Computed values

| Crystal | Symmetry | System | Theory | Remark | Result |
|---|---|---|---|---|---|
| orthorhombic BaI2 | Pnma | (010) surface, 5.4 Å film | PBE | - | ionization energy 6.72 eV |
| Hg2STe | R3m | Sb substituting for S, 1 in 7 | PBEsol | - | substitution energy 0.61 eV |
| CuAu-I In0.5Al0.5As | - | germanium incorporated on the aluminum sublattice, under +3% of biaxial strain in the (001) plane, 1 in 8 | PBE | - | substitution energy 1.46 eV |
| BiSb3Te6 | Cm | As substituting for Te (site 4 of 6), 1 in 18 | PBE+D3(BJ) | doubtful | lattice constant c 20.07 Å |